compound; system; method; remark; ionization potential [eV]
Mo₃S₅Se; atomically thin sheet; DFT (PBEsol); doubtful; 5.71
Zn₂SeTe; atomically thin sheet, at the lattice parameters of Sn₂SeTe; DFT (PBE); doubtful: a control may not isolate what it is meant to, or may not be quite as described; 5.52